First-principles data

Task: estimate the scalar-relativistic ωB97M-V result for an isolated pair of neutral Si and Ir atoms (lowest electronic state found, spin-unrestricted) (remark: unlike r2SCAN's).
Answer: twice the total spin projection (2S_z) at 0.9 Å 1

Task: estimate the PBEsol ΔSCF on r2SCAN geometries result for F_O-V_O in wurtzite beryllium oxide (charge +1, atom: F with 4 Be at 1.75 to 2.09 Å, part of the defect) (remark: such values missed their lab check, which had only other elements).
Answer: ΔEB(F 1s) relative to F_O (q = +1) -0.27 eV

Q: What does ωB97M-V//ωB97X-D3(BJ) give for gaseous C2H5F (name: fluoroethane)?
A: The adiabatic ionisation potential (AIP) is 11.33 eV.

Task: estimate the r2SCAN result for Ta on an interstitial site at the 90° Lomer dislocation in silicon (Si) [Fd-3m, No. 227] (Burgers vector 1/2⟨110⟩, line along ⟨110⟩, glide plane (001), core structure: 5/7 ring, one defect per 15.4 Å of line) (remark: the crystal between the cell's cores is strongly sheared).
Answer: nearest-neighbor distance of Ta at the dislocation core, charge state -1 2.44 Å, q_Löwdin(Ta) at the dislocation core, defect charge q = -1 0.29 e, distance from the dislocation core center to the most stable site, q = -1 4.6 Å and excess Voronoi cell volume in the defect-free core at its preferred segregation site (charge state -1) 3.7 %